Simulation summary

monoclinic HfO2 in P2_1/c, Ir_i center, charge 0, spin 1/2, about C1 symmetry, nucleus: Hf with 7 O at 2.11 to 2.25 Å and 1 Ir at 2.51 Å, 2.51 Å from the atom with the most spin
functional: PBEsol on HSE06 geometries
remark: hardly checked against measurements for such a metal; this charge is never the stable one; the isotropic part lacks core polarization
¹⁷⁷Hf isotropic hyperfine parameter a_iso: -7.80 MHz
¹⁷⁷Hf dipolar HFC A_dip (A∥ = A_iso + 2A_dip): -0.44 MHz